First-principles data

According to DFT-r2SCAN, orthorhombic Ca3Ni2Si7 (Cmmm, orthorhombic) has a mean atomic volume of 16.9 Å³ per atom.
According to DFT-r2SCAN, orthorhombic Al6Ni5Pd (Cmmm, orthorhombic) has a mean atomic volume of 12.2 Å³ per atom.